Computed values

crystal	symmetry	system	functional	remark	E_f [eV atom⁻¹]
V6CrOsRu4	Immm	-	PET-OMat-S (machine-learned potential)	-	-0.26
CaPtSi	P213, no. 198	-	rev-vdW-DF2	doubtful: it includes the strain energy of another functional's geometry	-0.96
TiGeTe6	C2/m, no. 12	free-standing 2D crystal, 1L nanosheet	rVV10	-	-0.14
Sc3Pt3CuGe2	P-62m, no. 189	-	DFT-r2SCAN	-	-1.05